r2SCAN+rVV10 predicts that the reaction [C2H3O2]* + HfCpCl3 → Cl* + [C2H3O2]Hf(C5H5)Cl2* (HfCpCl3 = trichloro(cyclopentadienyl)hafnium) at a full inhibitor layer of acetic acid (bound by AcOH + OH* → C2H3O2* + H2O; 6.7 per nm²), less one molecule per cell, on amorphous HfO2 with 6.7 OH per nm² (1.19 nm² cell) (remark: not checked against measurements; an unconfirmed saddle; one patch of a glass that a learned potential made; other bonds change too) has a transition-state energy (relative to the separated reactants) of 0.07 eV and an activation barrier (from the adsorbed state) of 1.21 eV.
transition-state theory on optB88-vdW//r2SCAN+rVV10 predicts that HfCl4 adsorbed on β-Si3N4(0001) with Cl and NH coverages of 6.0 and 6.0 nm⁻² (1.50 nm² surface unit cell) (remark: not checked against measurements) has a log10 of the rate constant of molecular desorption in s⁻¹ (150 °C) of 12.2 and a log10 of the rate constant of molecular desorption in s⁻¹ (250 °C) of 13.0.